DFT results

compound; system; functional; remark; result
O_i near the a-ZrO₂/a-Al₂O₃ interface; in amorphous Al₂O₃, 2.6 Å away from interface 2, relaxed coordination 2 × Al + 1 × O in charge state +2 and 3 × Al in charge state -2; HSE06; one site in one model; "total spin magnetization in charge state +2 0.00 μB; shortest bond length of the O atom, to O, charge state +2 1.402 Å; q_IAO(O), charge state +2 -0.42 e"
1H-MoS₂ monolayer (free-standing) with two nearest-possible S vacancies on opposite faces, plus one P atom; translocation transition state; rev-vdW-DF2 on r2SCAN+rVV10 geometries; bonds of the sheet break open; total m_spin 1 μB
O vacancy near the interface of orthorhombic HfO₂(100) on amorphous Al₂O₃; 2.8 Å deep on the o-HfO₂ side of interface 2, site bound to 4 Hf; HSE06; one site in one model; "total spin magnetization in charge state +2 0.00 μB; closest Hf–Hf distance across the vacancy at charge +2 3.48 Å"
system of one P atom and a single unsupported 1H-WSe₂ sheet without defects; atom at the site where it lands; RPBE-D3(0) on r2SCAN+rVV10 geometries; -; total m_spin 1 μB